* (010) CdSe2Te2Zn3 surface (Cm), 10.5 Å film: mBEEF calculated smallest valence-to-conduction band gap at the same k-point 2.016 eV
* Cu5Ni6Ta (P2/m), neutral vacancy on the Cu sublattice (next to 3 Cu, 8 Ni and 1 Ta), 24-atom cell: hybrid DFT (HSE06) density of states within about 0.4 eV of the Fermi energy 0.356 states/eV per atom
* PbSnSSe (R3m), (11-20) surface, 10.5 Å film: MACE-MPA-0 (machine-learned potential) (remark: doubtful: the cells may differ in a second way, such as a distortion that only some of them made, so their differences needn't come from the stated change) E_surf 0.27 J m-2
* NaTl2AlF6 (Fm-3m), Zn substituting for Tl, 1 in 8: DFT-LDA net magnetic moment of the simulation cell (spin only) 1 Bohr magnetons, largest local magnetic moment (spin contribution) 0.610 Bohr magnetons
* Al4Mo (I4/m): SevenNet-0 (machine-learned potential) (remark: doubtful: it relaxed to a cell whose proportions differ from the given one's by over 8%) V/N 15.3 Å3/atom
* (001) MoRu6 surface (C2/m), 11.9 Å film: optB88-vdW (remark: doubtful: it includes the strain energy of another functional's geometry) E_surf 3.04 J m-2
* Mo6Ta2W (C2/m): DFT (PBEsol) formation enthalpy -0.10 eV per atom
* (010) Al2Fe3 surface (Fdd2), 6.1 Å film: DFT (PBEsol) (remark: doubtful: the cells may differ in a second way, such as a distortion that only some of them made, so their differences needn't come from the stated change) E_surf 2.29 J m-2
* Zr2RuGe2 (P4/mbm), neutral Ru interstitial, 30-atom cell: DFT (r2SCAN) largest displacement of a host atom 1.137 angstrom
* (10-10) InSbSe2 surface (R-3m), 7.2 Å film: DFT (PBEsol) E_surf 0.32 J m-2
* Ag2AuIn (P4/mmm), Hg on the In site, 1 in 8: DFT (r2SCAN) substitution energy E_sub 0.33 eV
* (010) CuInSTe surface (Cc), 12.4 Å film: DFT (PBEsol) ionisation energy 4.90 eV